Simulation summary

We ran GGA-PBE on AgInSeS [No. 24] ((010)-plane biaxial strain: +1%) and found that its lattice constant a is 6.051 Å, its lattice constant b is 6.021 Å, its lattice constant c is 11.92 Å, its density is 5.104 g/cm³, its mean distance to the nearest neighbour is 2.566 Å and its shortest distance from S to its first shell of neighbours is 2.534 Å.